Calculated properties

crystal, symmetry, method, result
VMn2C2, Cmcm, r²SCAN, magnetization M 0.00 μB/atom
Si₃O₄, "P2, monoclinic", r²SCAN, volume 14.0 Å^3/atom
BiSi₂O₄, "C2, monoclinic", r2SCAN+rVV10, volume 16.3 Å^3/atom
La₂MnIrN₄, "P2₁/c, monoclinic", r²SCAN, ΔH_f -0.99 eV per atom